First-principles data

Formula & Symmetry & System & Theory & Remark & Result \\
\hline
InAlPAs & Pmm2 & - & PET-OMat-S (machine-learned potential) & without LO-TO splitting & maximum zone-center phonon frequency (no LO-TO splitting) 384 cm⁻¹ \\
GaSb & - & +2% [110] uniaxial strain & MACE-MPA-0 (machine-learned potential) & - & volume per atom 30.1 Å³/atom \\
MoSeTe & P6_3mc, no. 186 & under biaxial strain of +1% in the (0001) plane, other dimensions fixed & PBE+D3(BJ) & - & calculated minimum direct band gap 1.213 eV \\
ordered Ba0.5Sr0.5ZrO3 & R3m, no. 160 & (0001) in-plane biaxial strain of +2.25% & DFT-PBEsol & - & directionally averaged hole effective mass (harmonic mean) 1.324 m₀; E(ε) − E(0) 12.30 meV per atom; average in-plane stress (tensile positive) 6.192 GPa \\
Sn3HfO8 & P-4m2, no. 115 & 4 GPa & DFT-PBE & - & lattice parameter along the a axis 3.576 Å; cell length c 10.75 Å; volumetric mass density 8.002 g/cm³; mean NN distance 2.045 Å; shortest bond length from O to its first coordination sphere 2.034 Å; longest O bond length in the first coordination shell 2.052 Å \\
La2YScO6 & P3m1 & - & DFT-PBEsol & doubtful & electron band mass 1.57 m₀ \\
MnN2O6 & Pa-3, no. 205 & - & DFT-PBE & - & maximum local spin moment 4.841 μB \\
Mo3ZrC2N2 & P-3m1, no. 164 & (11-20) in-plane biaxial strain of +2% & DFT-PBEsol & - & volume per atom 11.0 Å³/atom \\
AlGaBN3 & P3m1, no. 156 & - & DFT-PBE & - & directionally averaged hole effective mass (harmonic mean) 0.571 m₀ \\
Al3MgB8 & Pmmm, no. 47 & (001) in-plane biaxial strain of +3.6% & PET-MAD-S 1.6 (machine-learned potential) & without LO-TO splitting & maximum zone-center phonon frequency (no LO-TO splitting) 896 cm⁻¹ \\
TaScSr2O6 & C2/c, no. 15 & - & DFT-PBEsol & - & calculated Eg 3.44 eV \\
BaSb2 & P6/mmm, no. 191 & - & DFT-PBEsol & - & E_f -0.68 eV/atom \\